DFT results

Task: estimate the vdW-DF result for Nb$_5$WPtAl in Pmm2 (remark: doubtful: it includes the strain energy of another functional's geometry).
Answer: energy of mixing from W6PtAl and Nb6PtAl in the Pm-3 structure 12.99 meV/atom

Task: estimate the DFT-HSE06 result for Nb$_3$W$_3$PtAl in R3 (remark: doubtful: it includes the strain energy of another functional's geometry).
Answer: energy of mixing from W6PtAl and Nb6PtAl in the Pm-3 structure 42.90 meV/atom

Q: What does DFT-HSE06 give for Nb2W4PtAl in Pm (remark: doubtful: it includes the strain energy of another functional's geometry)?
A: The energy of mixing from W6PtAl and Nb6PtAl in the Pm-3 structure is 35.60 meV/atom.